Calculated properties

At the HSE level, HgBaICl [#129] shows a calculated min. direct gap of 1.40 eV and a calculated energy gap including spin-orbit interaction of 0.72 eV.
At the HSE level, Ti2SnS6 [P-31m] shows a calculated min. direct gap of 1.19 eV and a calculated energy gap including spin-orbit interaction of 0.69 eV.
According to r²SCAN, Ba2CaMnSe4 [P4/mmm] has a calculated min. direct gap of 0.81 eV.
According to r2SCAN+U, GaGeNbO6 [#150] (spin-restricted) has a calculated min. direct gap of 3.18 eV.
At the r2SCANh level, MoYN3 [#9] shows a calculated min. direct gap of 3.11 eV, a density ρ of 3.87 g/cm^3 and an E_hull (compound itself excluded from the hull) of 160 meV atom⁻¹.
At the r2SCAN+U+rVV10 level, BiFe3O6 [R-3] shows a calculated min. direct gap of 2.25 eV.
According to HSE, MnAcLa2PO3Se [#129] has a calculated min. direct gap of 1.87 eV, a density ρ of 6.52 g/cm^3 and an E_hull (compound itself excluded from the hull) of 10 meV atom⁻¹.
According to HSE, scandium thiophosphate (ScPS4) [#52] has a calculated min. direct gap of 3.10 eV.